{"formula": "WAsO4", "sg": "Amm2", "xc": "HSE06", "volume [Å³/atom]": 16}
{"formula": "Zn6SSe2Te3", "sg": "P3m1", "xc": "r2SCAN", "theoretical band gap [eV]": 1.0}
{"formula": "Ca2Pd3Al", "sg": "R-3m", "xc": "MS-B86bl", "energy of formation [eV/atom]": -0.8}
{"formula": "GeTe2", "sg": "I4/mcm", "xc": "PET-MAD-S 1.6 (machine-learned potential)", "volume [Å³/atom]": 28}
{"formula": "HfSeH2", "sg": "Pmn21", "case": "-1% uniaxial strain along [100]", "xc": "r²SCAN+SOC", "energy relative to the unstrained cell [meV/atom]": 0.839, "uniaxial stress, positive in tension [GPa]": -2.270}
{"formula": "Sr2AuP", "sg": "R-3m", "xc": "PBEsol+D3", "remark": "doubtful: it relaxed to a cell whose proportions differ from the given one's by over 8%; without LO-TO splitting", "top optical phonon [cm-1]": 226}
{"formula": "MgGeAs2", "sg": "Pna21", "xc": "PBEsol", "volume [Å³/atom]": 25}
{"formula": "GaAl3N3As", "sg": "Pm", "xc": "r2SCAN", "mean distance from the N site to its 4 nearest neighbours [Å]": 1.988}
{"formula": "ordered Cu2ZnSnSe0.5S3.5", "sg": "Pm", "xc": "PBEsol", "bulk modulus [GPa]": 77}
{"formula": "Rb2VMnF6", "sg": "Fm-3m", "xc": "PBEsol", "lowest optical phonon at the zone centre (negative if imaginary) [cm⁻¹]": 85.80}
{"formula": "Au2In2SnSb", "sg": "R3m", "xc": "PBEsol", "energy of formation [eV/atom]": -0.2}
{"formula": "NbSn3S2Se6", "sg": "P3m1", "case": "with the lattice vectors of NbMo3S2Se6", "xc": "r²SCAN+D3(BJ)", "lowest optical phonon at the zone centre (negative if imaginary) [cm⁻¹]": 10.53}
{"formula": "IrPS", "sg": "P213", "case": "ε_[001] = +1.2%, uniaxial", "xc": "PBEsol", "lowest optical phonon at the zone centre (negative if imaginary) [cm⁻¹]": 137.1}
{"formula": "Ge2SeTe", "sg": "R3m", "xc": "r²SCAN+rVV10", "lowest optical phonon at the zone centre (negative if imaginary) [cm⁻¹]": 52.44}
{"formula": "NbO", "sg": "Pm-3m", "case": "at 10 GPa", "xc": "HSE06", "density of states within about 0.2 eV of the Fermi level [states/eV per atom]": 0.254}
{"formula": "baddeleyite-type TiO2", "case": "-1.5% biaxial strain parallel to (001)", "xc": "PBEsol", "energy relative to the unstrained cell [meV/atom]": 5.898, "mean in-plane stress, positive in tension [GPa]": -6.743}